crystal	case	theory	remark	result
amorphous Ga-Zn mixed oxide with a molar Ga-to-Zn ratio of 5:1	hydroxyl's O at interstitial H (charge +1)	LAK on r²SCAN geometries	such values missed their lab check; a learned potential made the glass; some sites include a lasting rearrangement of the glass	mean abs(C_Q) of ¹⁷O over 8 sites 6.19 MHz; minimum magnitude of the ¹⁷O quadrupolar coupling constant C_Q over 8 sites 4.05 MHz; upper end of the range of ¹⁷O C_Q magnitudes across 8 sites 7.67 MHz; ¹⁷O C_Q magnitude std. dev. (1σ, 8 sites) 1.11 MHz
amorphous In-Zn mixed oxide with a molar In-to-Zn ratio of 1:3	O atom (of those within 4 Å) whose 1s level changes most at an O vacancy holding two H (charge 0)	r²SCAN	such values missed their lab check; a learned potential made the glass; some sites include a lasting rearrangement of the glass	mean abs(C_Q) of ¹⁷O over 4 sites 4.30 MHz; minimum magnitude of the ¹⁷O quadrupolar coupling constant C_Q over 4 sites 3.39 MHz; upper end of the range of ¹⁷O C_Q magnitudes across 4 sites 5.01 MHz; ¹⁷O C_Q magnitude std. dev. (1σ, 4 sites) 0.74 MHz
a-In–Ga–Zn–O with cation ratio In:Ga:Zn = 5:1:3	O atom (of those within 4 Å) whose 1s level changes most at an O vacancy (charge 0)	LAK on r²SCAN geometries	such values missed their lab check; a learned potential made the glass; some sites may ionize in a larger cell; some sites aren't minima in HSE06	mean abs(C_Q) of ¹⁷O over 15 sites 3.71 MHz; minimum magnitude of the ¹⁷O quadrupolar coupling constant C_Q over 15 sites 1.77 MHz; upper end of the range of ¹⁷O C_Q magnitudes across 15 sites 5.84 MHz; ¹⁷O C_Q magnitude std. dev. (1σ, 15 sites) 1.09 MHz
amorphous InGaZnO4 (cooled at 3 K/ps)	O atom (of those within 4 Å) whose 1s level changes most at interstitial H (charge -1)	HSE06 on r²SCAN geometries	such values missed their lab check; a learned potential made the glass; most sites include a lasting rearrangement of the glass; most sites probably have a lower form	mean absolute ¹⁷O NQCC (C_Q) for the 4 sites with a first coordination shell of 1 In and 2 Ga 5.26 MHz; size of the quadrupole coupling C_Q of ¹⁷O (mean over the 3 sites where it's bonded to 1 In, 1 Ga and 1 Zn) 4.81 MHz; size of the quadrupole coupling C_Q of ¹⁷O (mean over the 3 sites where it's bonded to 1 In, 1 Ga and 2 Zn) 3.19 MHz